Formula  Symmetry  Method  Result  measured
RuLa2N3  Immm, #71  r²SCAN  shortest Ru–N bond length 1.94 Å; shortest La–N bond length 2.49 Å  -
ZrSc2As  Cmcm, #63  r²SCAN  Sc 3d electron count per atom (filled states) 1.9; occupied Sc 3d band centre relative to E_F -1.51 eV; Zr 4d electron count per atom (filled states) 3.3; occupied Zr 4d band centre relative to E_F -1.28 eV; As 4s electron count per atom (filled states) 1.6; occupied As 4s band centre relative to E_F -11.52 eV  -
rhombohedral europium oxide fluoride  -  r²SCAN  G 61.3 GPa; elastic modulus (E) 159 GPa; Poisson's ratio σ 0.30; density ρ 7.37 g/cm^3; B 129 GPa; universal anisotropy factor A_U 0.27  EuOF (phase not stated): density 7.37 g/cm³
HfZrAuN  Cmcm  r²SCAN  N 2p electron count per atom (filled states) 4.1; occupied N 2p band centre relative to E_F -5.30 eV  -
InPd6Ca  P-6m2, #187  r²SCAN  average net Bader charge per Ca atom 1.32 e; average net Bader charge per Pd atom -0.35 e; average net Bader charge per In atom 0.80 e  -
GePO4F  Pnma, #62  r²SCAN  principal EFG component V_zz at the F site 17.1 ×10²¹ V/m²; F quadrupolar asymmetry parameter η_Q 0.28  -
CuSn2S4  Fd-3m  r²SCAN  principal EFG component V_zz at the Cu site 0.00 ×10²¹ V/m²; principal EFG component V_zz at the Sn site -0.95 ×10²¹ V/m²; Sn quadrupolar asymmetry parameter η_Q 0.00; principal EFG component V_zz at the S site 1.61 ×10²¹ V/m²; S quadrupolar asymmetry parameter η_Q 0.00; modulus of the sulfur nuclear quadrupole coupling e²Qq/h 2.71 MHz  -
W2CuYO8  P-1, #2  r²SCAN  average electron effective mass 1.80 m_e  -
paramelaconite (Cu4O3)  -  r²SCAN  incompressibility 140 GPa  -
Al2Pt2Ni2MnTi  P-4m2, #115  r²SCAN  Ni quadrupolar asymmetry parameter η_Q 0.60; modulus of the nickel nuclear quadrupole coupling e²Qq/h 12.7 MHz; highest ν_NQR(Ni) 6.74 MHz  -
RhInO3  Pnma, #62  r²SCAN  O 2p electron count per atom (filled states) 4.9; occupied O 2p band centre relative to the VBM -4.46 eV  -
FeGa2S4 (iron thiogallate)  I-4, #82  r²SCAN  m_h* (ab plane) 2.3 m_e  -
HfCu2Ba2S5  C2/m, #12  r²SCAN  ratio of bulk modulus to shear modulus 1.78; speed of sound (longitudinal) 4.35 km/s; shear sound velocity 2.46 km/s; average elastic wave velocity v_m 2.74 km/s; Debye temp. 290 K; glass limit of κ_lat 0.65 W/(m K)  -
Al14Mg3O24  Cm, #8  r²SCAN  incompressibility 201 GPa  -
Sc6SbP3S2  C2/m, #12  r²SCAN  elastic constant C44 87.1 GPa; elastic constant C55 57.8 GPa; elastic constant C66 53.0 GPa; elastic constant C15 18.3 GPa; elastic constant C25 -7.7 GPa; elastic constant C35 -6.2 GPa  -
YTeAt  Pmmn  r²SCAN shifted to the HSE06 gap + spin-orbit coupling  calculated absorption onset relative to the band gap 0.73 eV; direct absorption edge (α = 10 μm⁻¹) 2.50 eV; absorption coefficient at 589 nm from direct transitions 0.50 per μm; maximum theoretical PV efficiency for a 0.5-micrometer-thick absorber (direct absorption only) 13.1 %  -
Li5Mn5O12  C2/m  r²SCAN+U  ΔH_f -2.05 eV/atom  -
Al2ZrSc3  P4/mmm, #123  r²SCAN  ħω_p (intraband, unscreened) 3.40 eV; lowest unscreened intraband plasma energy over electric-field directions 1.93 eV; lowest-energy plasmon 14.57 eV; plasmonic quality factor −ε_1/ε_2 at 633 nm 0.04; opaque-surface solar absorptance α_sol 43 %; light transmittance τ_v of a 10 nm layer 22 %  -
Ni2TiZrGe4  P4mm, #99  r²SCAN  relative change in magnetic moment per unit volumetric strain, (dM/M)/(dV/V) 2.85; B 130 GPa  -
RhMgAgCl6  P-31c, #163  r²SCAN  average net Bader charge per Ag atom 0.69 e; average net Bader charge per Mg atom 1.74 e; average net Bader charge per Rh atom 1.02 e; average net Bader charge per Cl atom -0.57 e  -
Pt2Yb  Fd-3m, #227  r²SCAN  G 72.8 GPa; elastic modulus (E) 190 GPa; Poisson's ratio σ 0.31; density ρ 16.9 g/cm^3; B 163 GPa; universal anisotropy factor A_U 0.23  -
Cs3Rb(O2)4  I-42m  HSE06  magnitude of the largest O magnetic moment within atomic spheres 0.32 μ_B  -
In2Se2S  C2/m, #12  r²SCAN+rVV10  band gap pressure coefficient -15.9 meV/GPa; calculated hydrostatic deformation potential of the gap (dE_g/dlnV) 0.30 eV; calculated volume deformation potential of the minimum direct band gap -0.49 eV; B 19.0 GPa  -
AlAu4Y2Ca  R-3m, #166  r²SCAN  L* 81; CIELAB a* (+ red, − green) -2; CIELAB b* 2; C*_ab 3  -